First-principles data

r2SCAN molecular dynamics run on HF-modified Ge(100) (1.6 HF nm⁻² added to the bare p(2×2) buckled-dimer surface), recoil ejection of H from the surface, H atom 0.15 Å below the topmost atom, with 1 H-Ge bond to the surface, 3.278 eV recoil along the outward surface normal, 1.28 nm² cell, 0 K, single trajectory finished: kinetic energy of the H along the normal (at 2.28 fs) = 2.24 eV, kinetic energy of the H along the normal (at 5.35 fs) = 0.94 eV, kinetic energy of the H along the normal (at 9.99 fs) = 0.42 eV, kinetic energy of the H along the normal (at 16.62 fs) = 0.21 eV